Simulation summary

Al3As2Sb (space group P3m1), (11-20) surface, 8.3 Å film
functional: PET-OMat-S (machine-learned potential)
surface energy: 0.58 J/m2